First-principles data

Formula  Case  Functional  Remark  Result
the aqueous oxidation of the Si-H bond of SiH(GeH3)(OH)-H (a cluster model of SiGe) by peracetic acid  3 further explicit waters, etchant at 1 mol/L, an alternative to the lowest path found, one-step oxidation  r2SCAN-D4/SMD//B3LYP-D4  this method missed its lab check  free energy of activation ΔG_act (25 °C, max. rise from reactants or any prior minimum) 66.6 kJ mol⁻¹
aqueous Al-P scission with OH⁻ as the etching species (Al(OH)₂(H₂O)-PH₂ cluster for AlP)  3 further explicit waters, etchant at 1 mol/L, hydrolysis  r2SCAN-D4/SMD//B3LYP-D4  this method missed its lab check; the metal has fewer neighbors than in many solids, so may react far more easily than its film; the metal may hold too few waters; ωB97M-V's barriers on metals are below measured ones  free energy of activation ΔG_act (25 °C, max. rise from reactants or any prior minimum) 31.1 kJ mol⁻¹; log10(k_Eyring/s⁻¹) per bond at 25 °C with 1 mol/L etchant 7.3
the aqueous cleavage of the Si-O bond of SiF3-OAl(OH)3⁻ (a cluster model of a silicate of Al) by water  3 further explicit waters, in pure water, associative path  LC-ωPBE-D3(BJ)/SMD//B3LYP-D4  this method missed its lab check; the metal has fewer neighbors than in many solids, so may react far more easily than its film; the metal may hold too few waters; forms with a further bridge, which can be much lower, were left out  free energy of activation ΔG_act (25 °C, max. rise from reactants or any prior minimum) 49.7 kJ mol⁻¹; lg(k/s⁻¹) per bond from Eyring theory in pure H2O at 25 °C 4.1
the aqueous cleavage of the Ti-O bond of Ti(OH)3-OTi(OH)3 (a cluster model of TiO2) by HF2⁻  3 further explicit waters, etchant at 1 mol/L, a path on which the metal first binds the new group  ωB97M-V/SMD//B3LYP-D4  this method missed its lab check; the metal has fewer neighbors than in many solids, so may react far more easily than its film; the metal may hold too few waters; ωB97M-V's barriers on metals are below measured ones; forms with a further bridge, which can be much lower, were left out  free energy of activation ΔG_act (25 °C, max. rise from reactants or any prior minimum) 29.7 kJ mol⁻¹; log10(k_Eyring/s⁻¹) per bond at 25 °C with 1 mol/L etchant 7.6
the aqueous cleavage of the Ge-O bond of Ge(OH)3-OSiH3 (a cluster model of SiGe's oxide) by oxalic acid  3 further explicit waters, etchant at 1 mol/L, an alternative to the lowest path found, associative path  LC-ωPBE-D3(BJ)/SMD//B3LYP-D4  this method missed its lab check  free energy of activation ΔG_act (25 °C, max. rise from reactants or any prior minimum) 54.8 kJ mol⁻¹
Si–N scission in SiCN by F⁻(aq) with NH₄⁺(aq) (cluster model: Si(CH₃)₃-NHSiH₃)  3 further explicit waters, etchant at 1 mol/L, its parts already together, associative path  PBE0-D3(BJ)/SMD//B3LYP-D4  this method missed its lab check; ωB97M-V's Si-N barriers are far below those from measured etch rates  free energy of activation ΔG_act (25 °C, max. rise from reactants or any prior minimum) 76.4 kJ mol⁻¹; log10 of the per-bond transition state theory rate in s⁻¹ at 25 °C with 1 M preformed etchant complex -0.6
the aqueous cleavage of the Si-Si bond of SiH3-SiH3 (a cluster model of silicon) by water  2 further explicit waters, in pure water, direct path with no adduct  DLPNO-CCSD(T)/CBS//B3LYP-D4 plus ωB97M-V/SMD solvation  this method missed its lab check  free energy of activation ΔG_act (25 °C, max. rise from reactants or any prior minimum) 160.6 kJ mol⁻¹; lg(k/s⁻¹) per bond from Eyring theory in pure H2O at 25 °C -15.3
aqueous oxidation of the Si-P bond of SiH2(OH)-PH2 (a cluster model of phosphorus-doped silicon) by H2SO5  3 further explicit waters, etchant at 1 mol/L, its parts already together, multistep oxidation  ωB97M-V/C-PCM//B3LYP-D4  this method missed its lab check; B3LYP-D4 and ωB97M-V disagree, so the saddle may be misplaced  free energy of activation ΔG_act (25 °C, max. rise from reactants or any prior minimum) 88.0 kJ mol⁻¹; log10 of the per-bond transition state theory rate in s⁻¹ at 25 °C with 1 M preformed etchant complex -2.6
the aqueous oxidation of the Si-H bond of SiH3-H by H2O2 with F⁻  3 further explicit waters, etchant at 1 mol/L, its parts already together, an alternative to the lowest path found, multistep oxidation  ωB97M-V/C-PCM//B3LYP-D4  this method missed its lab check  free energy of activation ΔG_act (25 °C, max. rise from reactants or any prior minimum) 135.8 kJ mol⁻¹
aqueous Si-Ge scission with OH⁻ as the etching species (Si(OH)₂F-GeH₃ cluster for SiGe)  3 further explicit waters, etchant at 1 mol/L, associative path  LC-ωPBE-D3(BJ)/SMD//B3LYP-D4  this method missed its lab check; ωB97M-V's barriers for Ge and SiGe are far above those from measured etch rates  free energy of activation ΔG_act (25 °C, max. rise from reactants or any prior minimum) 52.9 kJ mol⁻¹; log10(k_Eyring/s⁻¹) per bond at 25 °C with 1 mol/L etchant 3.5
Si–O bond cleavage in SiF₃-OSiH₃ (a cluster model of SiO₂) by F⁻ in aqueous solution  6 further explicit waters, etchant at 1 mol/L, associative path  LC-ωPBE-D3(BJ)/SMD//B3LYP-D4  this method missed its lab check  free energy of activation ΔG_act (25 °C, max. rise from reactants or any prior minimum) 34.6 kJ mol⁻¹; log10(k_Eyring/s⁻¹) per bond at 25 °C with 1 mol/L etchant 6.7
the aqueous cleavage of the Ge-H bond of GeH3-H by NH2O⁻  3 further explicit waters, etchant at 1 mol/L, direct path with no adduct  ωB97M-V/C-PCM//B3LYP-D4  this method missed its lab check; a lower path may exist; ωB97M-V's barriers for Ge and SiGe are far above those from measured etch rates  free energy of activation ΔG_act (25 °C, max. rise from reactants or any prior minimum) 119.8 kJ mol⁻¹; log10(k_Eyring/s⁻¹) per bond at 25 °C with 1 mol/L etchant -8.2